First-principles data

With PW91, we obtain for HfAl2 (space group #191) a volume of 18 Å³ per atom. With GW (G0W0 from PBE), we obtain for ZnO (space group #216) (+3% (111) biaxial strain) a theoretical smallest direct gap of 1.593 eV. Measurements on unstrained ZnO (zinc blende, F-43m) find a band gap of 3.27 eV. Calculations on AlBP2 (space group #160) (ε_[11-20] = +1%, uniaxial) with hybrid DFT (HSE06) yield a theoretical band gap of 1.1 eV. With DFT (r2SCAN), we obtain for W2CSi (space group #25) an energy of formation of 0.1 eV per atom. Calculations on antiperovskite Ti3InC with DFT (LDA) yield an energy of formation of -0.6 eV per atom. With PET-OMat-S (machine-learned potential), we obtain for TiNiSi (space group F-43m) a lowest optical phonon at the zone centre (negative if imaginary) of 292.8 cm⁻¹. With DFT (PBEsol), we obtain for Ta3Ru2W (space group #123) a resistivity at 300 K of 57 μΩ cm. With DFT (PBEsol), we obtain for layered LiRhO2 (space group R-3m) (+1.6% uniaxial strain along [11-20], other dimensions held) a mean distance to the nearest neighbour of 2.084 Å, a shortest distance from Rh to its first shell of neighbours of 2.057 Å and a longest distance from Rh to its first shell of neighbours of 2.060 Å.